DFT results

compound  symmetry  system  method  result
C2MnO6Zn  R-3  -  r2SCAN+U  upper limit of the phonon spectrum 1559 cm^-1; highest LO phonon frequency at Γ 1559 cm^-1; average phonon frequency ⟨ω⟩ 555 cm^-1; Θ_D from the first moment of the phonon DOS 1065 K; maximum phonon gap width Δω_max 312 cm^-1; ZPVE 103.2 meV atom⁻¹
Ga4O8Sn  C2/m  T = 600 K  DFT (r2SCAN)  intragrain lattice thermal conductivity along a for a grain size of 100 nm 3.0 W/(m·K); phonon thermal conductivity in the b direction inside one 100 nm grain 7.3 W/(m·K); lattice thermal conductivity along the c axis within a single 100 nm grain 3.8 W/(m·K)
BaMn2P2  I4/mmm  -  DFT (r2SCAN)  pressure coefficient of the highest-frequency mode 6.1 cm-1/GPa; Grüneisen parameter γ_i of the highest-wavenumber mode 1.07; minimum Grüneisen coefficient of vibrational modes with wavenumbers of at least 50 cm-1 0.6; K_0 55 GPa
NaVSi2O6  C2/c  at 600 K  r2SCAN+U  lattice thermal conductivity κ_L in the a direction 3.8 W/(m·K); lattice thermal conductivity along [010] 3.6 W/(m·K); c-axis lattice thermal conductivity 6.1 W/(m·K)